{"formula": "interphase-boundary diffusion of Se along coincidence-matched Rh(111)/Al-terminated α-Al2O3(0001)", "case": "3:1 heterointerface supercell, azimuthal angle 30°, misfit strain of -2.2% and -2.2% accommodated in Al2O3", "xc": "RPBE", "remark": "the same calculation in r2SCAN missed its lab check; an idealized interface; the cell's two interfaces act on each other across the thin layer", "energy change on segregation from the lowest-energy site in bulk Rh (negative if energetically favourable) [eV]": -0.93}
{"formula": "Pd diffusion along the Σ5 (310)[001] symmetric tilt grain boundary in fcc Rh", "xc": "r²SCAN", "remark": "this method missed its lab check", "energy change on segregation from the lowest-energy site in bulk Rh (negative if energetically favourable) [eV]": -0.38}
{"formula": "Al diffusion along the coincidence interface of Rh(111) with O-terminated α-quartz SiO2(0001)", "case": "matched at 13:4 surface cells, rotated by 13.9°, SiO2 strained by -1.5% and -1.5%", "xc": "r²SCAN", "remark": "this method missed its lab check; an idealized interface; metastable, as the host can rebuild around the defect", "energy change on segregation from the lowest-energy site in bulk Rh (negative if energetically favourable) [eV]": -2.52}
{"formula": "O diffusion along the coincidence interface of Rh(111) with Si-terminated 3C-SiC(111)", "case": "matched at 4:3 surface cells, rotated by 30°, SiC strained by 0.7% and 0.7%", "xc": "RPBE", "remark": "the same calculation in r2SCAN missed its lab check; an idealized interface", "energy change on segregation from the lowest-energy site in bulk Rh (negative if energetically favourable) [eV]": -1.86}
{"formula": "Cl diffusion along the coherent interface of Rh(111) with Ru(0001)", "case": "heterointerface cell of 1:1 surface cells at 0°, Ru lattice strained to fit by -0.6% and -0.6%", "xc": "GGA-PBEsol", "remark": "the same calculation in r2SCAN missed its lab check; an idealized interface", "energy change on segregation from the lowest-energy site in bulk Rh (negative if energetically favourable) [eV]": -0.10}
{"formula": "Mg diffusion along the coincidence interface of Rh(111) with Ti-terminated TiN(111)", "case": "matched at 16:13 surface cells, rotated by 13.9°, TiN strained by -0.4% and -0.4%", "xc": "GGA-PBEsol", "remark": "the same calculation in r2SCAN missed its lab check; an idealized interface; metastable, as the host can rebuild around the defect", "energy change on segregation from the lowest-energy site in bulk Rh (negative if energetically favourable) [eV]": -0.15}